{"compound": "4H-SiC", "system": "interstitial Ni atom, 4H polytype, charge +2, spin 1, about C3v symmetry, nucleus: Ni with 6 C at 2.08 to 2.26 Å and 6 Si at 2.15 to 2.56 Å, part of the defect and with the most spin", "method": "DD-PBE0 on HSE06 geometries", "remark": "transition-metal guests' couplings missed their lab check; much of the isotropic part may be the PAW potential's error; the orbital term is left out, and may be large", "A_iso(⁶¹Ni) [MHz]": 52.0}
{"compound": "monoclinic HfO₂", "space_group": "P2₁/c, no. 14", "system": "interstitial Ni atom, charge +3, spin 1/2, about C1 symmetry, nucleus: Ni with 4 O at 1.83 Å and 2 Hf at 2.56 to 2.61 Å, part of the defect and with the most spin", "method": "PBEsol on HSE06 geometries", "remark": "transition-metal guests' couplings missed their lab check; much of the isotropic part may be the PAW potential's error; the orbital term is left out, and may be large", "A_iso(⁶¹Ni) [MHz]": -107}